According to r²SCAN with HSE06 band edges, In on Cu's site in delafossite CuInO2 (R-3m) (in the growth that favours it most) (remark: further charges may be stable) has a formation energy with Fermi level at valence band top (charge +2) of 0.73 eV. According to r2SCAN, Ba3Pt2Zn2 (Immm) has a field gradient Vzz (Pt) of 17.9 ×10²¹ V/m² and a field gradient's asymmetry (Pt) of 0.55. At the HSE06 level, the (C_N + O_N) complex in beta-Si3N4 (remark: the host may rearrange around C_N–O_N(-2); the host may rearrange around O_N(-1)) shows a binding energy (positive if they attract) (C_N(-1) + O_N(-1) → C_N–O_N(-2)) of -0.37 eV. At the r²SCAN+rVV10 with HSE06 band edges level, the monoclinic HfS3(001)/rhombohedral Bi2Te2Se(0001) interface (remark: this method missed its lab check) shows a conduction offset (film less substrate) of 0.42 eV.